{"formula": "Lu₂MnSe₄", "sg": "Fd-3m", "xc": "r2SCAN+rVV10", "exchange splitting of the conduction band minimum [eV]": 0.00}
{"formula": "CsMnF₄", "sg": "R-3", "xc": "PBE", "calculated E_g^dir [eV]": 2.74}
{"formula": "RbGaF3", "sg": "Fm-3m", "xc": "r²SCAN", "calculated E_g^dir [eV]": 4.68}
{"formula": "NbF₄", "sg": "I4/mmm", "expt.": "density = 4.01 g/cm³ (tetragonal, 298 K)", "xc": "r²SCAN", "crystallographic density D_x [g/cm³]": 4.12, "E_compound − E_competing phases [meV atom⁻¹]": 21, "cohesive energy E_c [eV per atom]": 5.22}
{"formula": "RbClF4", "sg": "P4/mmm", "xc": "r2SCAN+rVV10", "crystallographic density D_x [g/cm³]": 2.79, "E_compound − E_competing phases [meV atom⁻¹]": 47, "cohesive energy E_c [eV per atom]": 2.51}
{"formula": "KCrO₂F₃", "sg": "Pmm2", "xc": "r2SCAN+rVV10", "V/N [Å³ per atom]": 15.5}
{"formula": "Sr₂CrRuO₆", "sg": "R-3", "xc": "r²SCAN", "total magnetic moment per atom [μ_B/atom]": 0.00}
{"formula": "GdMg₃Hg₄", "sg": "Im-3m", "xc": "r²SCAN", "V/N [Å³ per atom]": 22.4}
{"formula": "CuNi(CN)₄", "sg": "Cmcm", "xc": "r2SCAN+rVV10", "V/N [Å³ per atom]": 14.5}
{"formula": "tetragonal CaTiO₃ perovskite", "expt.": "CaTiO3 (perovskite, Pnma): density = 4 g/cm³ (approximate)", "xc": "r²SCAN", "crystallographic density D_x [g/cm³]": 4.04, "E_compound − E_competing phases [meV atom⁻¹]": 18, "cohesive energy E_c [eV per atom]": 6.49}
{"formula": "CuSnF₈", "sg": "Cmmm", "xc": "optB86b-vdW", "remark": "the magnetic order is undecided", "max. atomic moment [μB]": 0.22, "magnetic polarization J [T]": 0.08, "abs((N_↑ − N_↓)/(N_↑ + N_↓)) at E_F [%]": 100, "magnetic energy difference ΔE = E_other − E_FM (lowest-energy other order) [meV per magnetic atom]": -0.2}
{"formula": "CsKNiAs₂", "sg": "Cmcm", "xc": "HSE06", "calculated E_g^dir [eV]": 1.45}
{"formula": "BaMn(CO3)2", "sg": "R-3", "xc": "r2SCAN+U", "total magnetic moment per atom [μ_B/atom]": 0.00}
{"formula": "Lu₄Pt₇Ga₆", "sg": "Im-3m", "xc": "r²SCAN", "V/N [Å³ per atom]": 17.2}
{"formula": "SrHfO₃", "sg": "R-3", "expt.": "SrHfO3 (cubic perovskite, Pm-3m): band gap = 6.1 eV", "xc": "PBE0", "calculated energy band gap [eV]": 6.94}
{"formula": "RbAl₂NbO₆", "sg": "P-31m", "xc": "a learned potential, which relaxed it where DFT didn't", "MLIP equilibrium volume V_0 [Å³ per atom]": 15.07, "formation energy from geometry optimization with a machine learning interatomic potential alone [eV per atom]": -2.929, "E_hull (ML potential only, no DFT relaxation) [meV atom⁻¹]": 178}
{"formula": "GdInO3", "sg": "Pnma", "xc": "r²SCAN", "crystallographic density D_x [g/cm³]": 8.05, "E_compound − E_competing phases [meV atom⁻¹]": 26, "cohesive energy E_c [eV per atom]": 5.75}
{"formula": "CdBi₂", "sg": "I4₁22", "xc": "r²SCAN", "V/N [Å³ per atom]": 35.0}
{"formula": "ReSeI", "sg": "I-4m2", "xc": "optB86b-vdW", "formation enthalpy [eV per atom]": 0.11}
{"formula": "La2Au7Sb3", "sg": "R32", "case": "no spin", "xc": "r²SCAN", "crystallographic density D_x [g/cm³]": 11.99, "cohesive energy E_c [eV per atom]": 3.83, "D(E_F) [per eV per atom]": 0.263}
{"formula": "RbAg2NbS4", "sg": "P-1", "xc": "r²SCAN", "formation enthalpy [eV per atom]": -0.87}
{"formula": "RaHfO3", "sg": "Pm-3m", "case": "start: r²SCAN", "xc": "GW (G₀W₀@r2SCAN)", "calculated energy band gap [eV]": 5.69}
{"formula": "Be3OF4", "sg": "P2/m", "xc": "HSE06", "calculated E_g^dir [eV]": 10.13}
{"formula": "ordered Cs₀.₂K₀.₄Na₀.₄LuO₂", "sg": "R-3m", "xc": "r2SCANh", "formation enthalpy [eV per atom]": -3.00}
{"formula": "Au2AsPO6", "sg": "Cm", "xc": "HSE06", "formation enthalpy [eV per atom]": -1.10}
{"formula": "ordered Ba₀.₇₅Sr₀.₂₅F₂", "sg": "I4/mmm", "xc": "PBE0", "formation enthalpy [eV per atom]": -4.07}
{"formula": "RbCoMnS₃", "sg": "C222₁", "xc": "r²SCAN", "max. atomic moment [μB]": 3.37, "magnetic polarization J [T]": 0.00}
{"formula": "ordered Na₃Ta₀.₅Nb₀.₅Se₄", "sg": "P-4", "xc": "HSE06", "formation enthalpy [eV per atom]": -1.09}
{"formula": "HgMnV2O6", "sg": "I4/mmm", "xc": "PBEsol, on the structure from r2SCAN+U, of the electrons alone", "refractive index calculated with the PBEsol functional": 1.929, "birefringence Δn calculated with PBEsol": 0.115}
{"formula": "RaSrI₄", "sg": "P2₁", "xc": "HSEsol", "calculated E_g^dir [eV]": 4.68, "crystallographic density D_x [g/cm³]": 5.06}
{"formula": "Na₄EuSi₂S₆", "sg": "C2/m", "xc": "PBE", "calculated E_g^dir [eV]": 0.48}
{"formula": "PtRhO₄", "sg": "Cmmm", "xc": "r²SCAN", "crystallographic density D_x [g/cm³]": 9.42, "E_compound − E_competing phases [meV atom⁻¹]": 14, "cohesive energy E_c [eV per atom]": 4.52, "D(E_F) [per eV per atom]": 0.39}